- ReWMoS5Se, freestanding sheet: WC (remark: doubtful: it includes the strain energy of another functional's geometry) energy of mixing from Mo2ReS5Se and W2ReS5Se as such sheets 4.933 meV/atom